Calculated properties

formula  symmetry  system  theory  remark  substitution energy [eV]
MgSSeZn  #156  Cl incorporated on the Se sublattice (Cl(Se)), on 1 of 9 sublattice sites  PBE+D3  doubtful: it includes the strain energy of another functional's geometry  1.15
Ta2WMoP4  Amm2  O substituting for P (next to 1 Mo, 4 Ta and 1 W), 1 in 12  r²SCAN  -  -0.12
W4S7Se  P3m1  Cl substituting for S (site 7 of 7), 1 in 21  PET-OMat-S+D3(BJ) (machine-learned potential)  -  0.81
Ag5PS4Cl2  Amm2  Ge substituting for P, 1 in 4  vdW-DF-C09  doubtful: it includes the strain energy of another functional's geometry  0.46
PdRuSi4  #166  Ge incorporated on the Si sublattice (Ge(Si)) (10-fold site), on 1 of 16 sublattice sites  MACE-MPA-0 (machine-learned potential)  -  0.28
AlAs6In5  #156  Cd incorporated on the In sublattice (Cd(In)) (site 1 of 5), on 1 of 15 sublattice sites  LDA  -  0.74
ordered W0.75Mo0.25O3  #38  N incorporated on the O sublattice (N(O)) (site 1 of 5), on 1 of 24 sublattice sites  GGA-PBE  -  4.60
PdPtSSe3  #4  Cl incorporated on the S sublattice (Cl(S)), on 1 of 4 sublattice sites  rev-vdW-DF2  -  0.36
As3Ga4N  #215  Se incorporated on the As sublattice (Se(As)), on 1 of 12 sublattice sites  LDA  doubtful: it includes the strain energy of another functional's geometry  -0.58
SnSi7  P3m1  In substituting for Si (site 1 of 7), 1 in 28  PET-OMat-S (machine-learned potential)  -  1.00
GaSb (gallium antimonide)  #156  Pb incorporated on the Ga sublattice (Pb(Ga)), on 1 of 18 sublattice sites  PBE+D3  doubtful: it includes the strain energy of another functional's geometry  0.88
IrLi  #187  Co incorporated on the Ir sublattice (Co(Ir)), on 1 of 18 sublattice sites  SevenNet-0 (machine-learned potential)  -  0.32